{"formula": "Sn2ZrO6", "sg": "P-31m, #162", "xc": "SevenNet-l3i5 (machine-learned potential)", "C44 [GPa]": 111.0, "Poisson's ratio (Hill)": 0.300, "polycrystalline longitudinal elastic wave velocity vl [km/s]": 6.884, "isotropic aggregate VS [km/s]": 3.680, "Debye characteristic temperature from elastic data [K]": 524.9}